DFT results

* KTaO3 (100) (Pm-3m)/InP (100) (F-43m) interface, coincidence cell 2: r2SCAN+rVV10 minimum atom–atom distance between film and substrate 2.06 angstrom, interface dipole (ID) -1.78 eV
* PrCd (110) (Pm-3m)/Zn2SiO4 (11-20) (R-3) interface: r2SCAN+rVV10 minimum atom–atom distance between film and substrate 2.23 angstrom, interface dipole (ID) -2.23 eV
* Fm-3m Ag(100) on R-3m LaCuO2(11-20), fit 3: r2SCAN+rVV10 minimum atom–atom distance between film and substrate 2.53 angstrom, interface dipole (ID) 1.67 eV
* SmSF (001) (P4/nmm)/Si (100) (Fd-3m) interface, coincidence cell 2: r2SCAN+rVV10 minimum atom–atom distance between film and substrate 2.27 angstrom, interface dipole (ID) -0.0440 eV
* LaRu2 (100) (Fd-3m)/ZnO (11-20) (P6_3mc) interface: r2SCAN+rVV10 minimum atom–atom distance between film and substrate 1.95 angstrom, interface dipole (ID) -1.51 eV
* IrGe (011) (Pnma)/HfSe3 (001) (P2_1/m) interface: r2SCAN+rVV10 minimum atom–atom distance between film and substrate 2.49 angstrom, interface dipole (ID) -0.210 eV
* Fm-3m Al(100) on Fm-3m NaCl(100): r2SCAN+rVV10 minimum atom–atom distance between film and substrate 3.28 angstrom, interface dipole (ID) 0.683 eV
* P4/mmm NbRu(101) on Fm-3m CeO2(110): r2SCAN+rVV10 minimum atom–atom distance between film and substrate 2.08 angstrom, interface dipole (ID) 1.18 eV
* Fm-3m Ag(100) on Fm-3m PbPo(100): r2SCAN+rVV10 minimum atom–atom distance between film and substrate 2.88 angstrom, interface dipole (ID) 0.247 eV
* Zr3Al3C5 (0001) (P6_3/mmc)/CrN (100) (Fm-3m) interface: r2SCAN+rVV10 minimum atom–atom distance between film and substrate 1.93 angstrom, interface dipole (ID) -0.759 eV
* C (0001) (P6_3/mmc)/SiSe2 (110) (Ibam) interface: r2SCAN+rVV10 minimum atom–atom distance between film and substrate 3.39 angstrom, interface dipole (ID) -0.0937 eV
* Cr2AlC (0001) (P6_3/mmc)/CdS (0001)B (P6_3mc) interface, coincidence cell 2: r2SCAN+rVV10 minimum atom–atom distance between film and substrate 2.26 angstrom, interface dipole (ID) -0.426 eV
* Nb2B3 (010) (Cmcm)/RbHoS2 (11-20) (R-3m) interface: r2SCAN+rVV10 minimum atom–atom distance between film and substrate 2.49 angstrom, interface dipole (ID) 1.42 eV
* C (0001) (P6_3/mmc)/CaF2 (111) (Fm-3m) interface: r2SCAN+rVV10 minimum atom–atom distance between film and substrate 3.22 angstrom, interface dipole (ID) -0.0437 eV
* P-31c Ti6O(0001) on Immm CsS(010): r2SCAN+rVV10 minimum atom–atom distance between film and substrate 2.38 angstrom, interface dipole (ID) 0.865 eV
* P63/mmc Nd(0001) on P63/mmc GaSe(0001): r2SCAN+rVV10 minimum atom–atom distance between film and substrate 3.05 angstrom, interface dipole (ID) -0.804 eV
* Au (110) (Fm-3m)/SrF2 (111) (Fm-3m) interface, coincidence cell 3: r2SCAN+rVV10 minimum atom–atom distance between film and substrate 2.60 angstrom, interface dipole (ID) 0.704 eV
* MnGa (001) (P4/mmm)/Bi2OS2 (001) (P4/nmm) interface: r2SCAN+rVV10 minimum atom–atom distance between film and substrate 2.45 angstrom
* Ti5Si4 (100) (P4_12_12)/BaO2H2 (011) (P2_1/c) interface: r2SCAN+rVV10 minimum atom–atom distance between film and substrate 1.94 angstrom, interface dipole (ID) 2.07 eV
* CuAl2 (110) (I4/mcm)/TiCoSb (110) (F-43m) interface: r2SCAN+rVV10 minimum atom–atom distance between film and substrate 2.32 angstrom, interface dipole (ID) 0.528 eV
* ZrB12 (110) (Fm-3m)/Al (111) (Fm-3m) interface: r2SCAN+rVV10 minimum atom–atom distance between film and substrate 2.19 angstrom
* Ta4AlC3 (0001) (P6_3/mmc)/ZnSe (110) (F-43m) interface: r2SCAN+rVV10 minimum atom–atom distance between film and substrate 2.62 angstrom, interface dipole (ID) 1.04 eV
* Ag (111) (Fm-3m)/Ba5Ta4O15 (0001) (P-3m1) interface: r2SCAN+rVV10 minimum atom–atom distance between film and substrate 2.88 angstrom, interface dipole (ID) 2.14 eV
* CdS (110) (F-43m)/Y3Al5O12 (110) (Ia-3d) interface: r2SCAN+rVV10 minimum atom–atom distance between film and substrate 2.10 angstrom